[DFT-r2SCAN] Ag4O8SiSnZn2 (No. 1), -2.4% (100) biaxial strain: elastic strain energy = 6.009 meV/atom, mean in-plane normal stress in the tension-positive convention = -2.602 GPa
[MACE-MPA-0 (machine-learned potential)] Cu2O4PdPt (No. 10), -1% uniaxial deformation along [001]: elastic strain energy = 0.518 meV/atom, stress along the uniaxial loading direction (positive for tension) = -1.455 GPa
[rVV10] C7H9NO2Se (No. 1), +2.4% strain along the [001] axis, no transverse cell relaxation (remark: doubtful: the cell isn't fully relaxed): elastic strain energy = 0.607 meV/atom, stress along the uniaxial loading direction (positive for tension) = 0.794 GPa
[SevenNet-l3i5 (machine-learned potential)] chalcopyrite CdP2Sn, under biaxial strain of +3% in the (001) plane, other dimensions fixed: elastic strain energy = 16.64 meV/atom, mean in-plane normal stress in the tension-positive convention = 3.150 GPa
[DFT-PBEsol] SnTi2 (No. 194), +1.2% shear, axes [1-100] and [0001]: elastic strain energy = 0.428 meV/atom, τ = 0.645 GPa
[SOGGA] ordered Cd0.4Hg0.6S (No. 160), +1.2% uniaxial deformation along [1-100]: elastic strain energy = 0.462 meV/atom, stress along the uniaxial loading direction (positive for tension) = 0.558 GPa
[vdW-DF3-opt1] SSn (No. 44), -2% uniaxial deformation along [001]: elastic strain energy = 1.975 meV/atom, stress along the uniaxial loading direction (positive for tension) = -1.271 GPa
[PET-OMat-S (machine-learned potential)] TiAl2 (Cmmm), +0.75% biaxial strain in the (100) plane: elastic strain energy = 1.052 meV/atom, mean in-plane normal stress in the tension-positive convention = 1.394 GPa
[PET-OMAD-S (machine-learned potential)] N3Ti2Zr (No. 139), -2.25% strain along the [110] axis, no transverse cell relaxation: elastic strain energy = 9.702 meV/atom, stress along the uniaxial loading direction (positive for tension) = -14.15 GPa
[DFT-r2SCAN] Al2O5Ti (No. 58), +2% (010) biaxial strain (remark: doubtful: two programs disagree under PBEsol): elastic strain energy = 7.739 meV/atom
[DFT-PBEsol] Al4CoIr5 (No. 123), -1% (001) biaxial strain: elastic strain energy = 2.275 meV/atom, mean in-plane normal stress in the tension-positive convention = -2.812 GPa
[r2SCAN+D3(BJ)] C4H5NO4S (No. 2), +4.5% (001) biaxial strain: elastic strain energy = 2.252 meV/atom, mean in-plane normal stress in the tension-positive convention = 0.719 GPa
[EAM (force field)] AgCu (No. 11), +1.5% strain along the [001] axis, no transverse cell relaxation: elastic strain energy = 1.710 meV/atom, stress along the uniaxial loading direction (positive for tension) = 2.449 GPa
[SevenNet-l3i5 (machine-learned potential)] CsF6Os (No. 166), +1% strain along the [1-100] axis, no transverse cell relaxation: elastic strain energy = 0.213 meV/atom, stress along the uniaxial loading direction (positive for tension) = 0.336 GPa
[DFT-r2SCAN] As2Ba3Sb (No. 189), -2.4% (10-10) biaxial strain: elastic strain energy = 7.666 meV/atom, mean in-plane normal stress in the tension-positive convention = -1.268 GPa
[MACE-MPA-0 (machine-learned potential)] O3SnSr (No. 74), +2.4% uniaxial deformation along [010]: elastic strain energy = 4.549 meV/atom, stress along the uniaxial loading direction (positive for tension) = 4.293 GPa
[GFN1-xTB (tight binding)] rock salt GaN, under biaxial strain of +1.5% in the (110) plane, other dimensions fixed: elastic strain energy = 4.026 meV/atom, mean in-plane normal stress in the tension-positive convention = 3.631 GPa
[DFT-PBEsol] ordered SnS0.25Se0.75 (No. 12), -1.6% uniaxial deformation along [001]: elastic strain energy = 1.312 meV/atom, stress along the uniaxial loading direction (positive for tension) = -0.929 GPa
[MEAM (force field)] PtNi4 (I4/m), +2.4% biaxial strain in the (001) plane, other dimensions held: elastic strain energy = 17.73 meV/atom, mean in-plane normal stress in the tension-positive convention = 9.530 GPa
[AM05] LaAlF6 (Fm-3m), +1% uniaxial strain along [110]: elastic strain energy = 0.250 meV/atom, stress along the uniaxial loading direction (positive for tension) = 0.443 GPa
[PET-MAD-S 1.6+D3(BJ) (machine-learned potential)] C4H10Cl2N10Zn (No. 15), under biaxial strain of +3.6% in the (001) plane, other dimensions fixed: elastic strain energy = 2.174 meV/atom, mean in-plane normal stress in the tension-positive convention = 0.772 GPa
[PET-OMAD-S (machine-learned potential)] BiS3Sc4 (No. 139), +1% uniaxial deformation along [110]: elastic strain energy = 0.601 meV/atom, stress along the uniaxial loading direction (positive for tension) = 0.970 GPa
[SevenNet-0 (machine-learned potential)] Ga3Hf5 (No. 193), under biaxial strain of +1.6% in the (0001) plane, other dimensions fixed: elastic strain energy = 8.937 meV/atom, mean in-plane normal stress in the tension-positive convention = 4.318 GPa
[MEAM (force field)] Cr3Ni (No. 223), under biaxial strain of +1% in the (001) plane, other dimensions fixed: elastic strain energy = 3.787 meV/atom, mean in-plane normal stress in the tension-positive convention = 4.870 GPa
[DFT-r2SCAN] CaCdNb4O12 (C2/m), -1.5% uniaxial strain along [010]: elastic strain energy = 1.734 meV/atom, stress along the uniaxial loading direction (positive for tension) = -2.729 GPa
[PET-MAD-S 1.6 (machine-learned potential)] SnTi6Zn (No. 123), +0.75% (001) biaxial strain: elastic strain energy = 0.386 meV/atom, mean in-plane normal stress in the tension-positive convention = 0.539 GPa
[optB86b-vdW] hexagonal La2O2S (P-3m1), +4.5% biaxial strain in the (0001) plane: elastic strain energy = 38.91 meV/atom, mean in-plane normal stress in the tension-positive convention = 6.573 GPa
[r2SCAN+D3(BJ)] Hf3PtSe8 (P1), -3% biaxial strain in the (001) plane, other dimensions held: elastic strain energy = 14.75 meV/atom, mean in-plane normal stress in the tension-positive convention = -3.431 GPa
[vdW-DF3-opt1] Pt3SSe5 (P31m), +1.5% uniaxial strain along [11-20], other dimensions held: elastic strain energy = 2.240 meV/atom, stress along the uniaxial loading direction (positive for tension) = 2.668 GPa
[SCAN+rVV10] plattnerite (O2Pb), +2% (001) biaxial strain: elastic strain energy = 4.909 meV/atom, mean in-plane normal stress in the tension-positive convention = 3.154 GPa
[EAM (force field)] Al5CoNi4 (No. 156), -3.6% (0001) biaxial strain (remark: doubtful: it relaxed to a cell whose proportions differ from the given one's by over 8%): elastic strain energy = 15.98 meV/atom, mean in-plane normal stress in the tension-positive convention = -5.825 GPa
[PET-OMAD-S (machine-learned potential)] δ′-NbN (P63/mmc), +3.38% shear strain between [0001] and [1-100]: elastic strain energy = 6.767 meV/atom, τ = 6.158 GPa